Q: What does PBEsol give for platinum incorporated on the iron sublattice in FeGa5 (I4/mcm, No. 140) (1 in 8)?
A: The N(E) within ~0.4 eV of E_F is 0.585 states/eV per atom, the spin polarization near the Fermi level is -14.45 %, the total spin magnetic moment of the cell is 2.787 Bohr magnetons and the maximum atom-resolved spin moment is 0.551 Bohr magnetons.

Q: What does HSE06 give for Ge5Si11 (P3m1, No. 156)?
A: The calculated largest spacing between adjacent energy levels near the Fermi level is 0.885 eV and the calculated energy gap between occupied and unoccupied states is 0.885 eV.